Simulation summary

formula  system  method  H-Al Mayer bond order (additional bond between the two reactants)  total Hirshfeld charge on the first reactant's atoms [e]
the product complex of the gas-phase ligand exchange TaH2F3 + AlH3 → TaH3F2 + AlH2F  singlet  ωB97X-D3(BJ)  0.44  -0.15